DFT results

When ordered MnBr₀.₅Cl₁.₅ in P2₁ is calculated with r²SCAN+U, the net magnetic moment is 0.00 μB/atom.